DFT results

Compound  Space group  System  Theory  Result
tetragonal TiTaO₄  P4̄2₁m, No. 113  -  DFT-LDA  largest atomic spin magnetic moment 0.232 Bohr magnetons
monoclinic MnSb2S4  C2/m  -0.75% biaxial strain in the (001) plane  rev-vdW-DF2  largest atomic spin magnetic moment 4.183 Bohr magnetons; strain-induced change in total energy 0.744 meV/atom; mean in-plane stress (negative in compression) -0.656 GPa
trigonal MnCdTe₂  P3m1, No. 156  external pressure of 1.5 GPa  HSE06 hybrid DFT  largest atomic spin magnetic moment 4.470 Bohr magnetons
orthorhombic VCaBO₄  Ccc2, No. 37  -  PBE+U  largest atomic spin magnetic moment 1.910 Bohr magnetons
rhombohedral Mn₇MgO₁₂  R3̄, No. 148  -  PBE+U  largest atomic spin magnetic moment 4.000 Bohr magnetons
orthorhombic Al₉Ir₂MnY₂  Cmcm, No. 63  -  DFT (PBE)  largest atomic spin magnetic moment 2.310 Bohr magnetons
Mn2SbFeO6  P21/c  -  PBE+U  largest atomic spin magnetic moment 4.620 Bohr magnetons
trigonal BiAu₁₄Eu₃  P3m1, No. 156  -  PBE+U  largest atomic spin magnetic moment 6.720 Bohr magnetons